DFT results

When trigonal Mg7Be2C9N18 (space group P-3) (ISPIN = 1) is calculated with r2SCAN+rVV10, the volume is 10.7 Å³/atom.
When rhombohedral Al31C6 (space group R-3) (ISPIN = 1) is calculated with r²SCAN, the volume is 14.4 Å³/atom.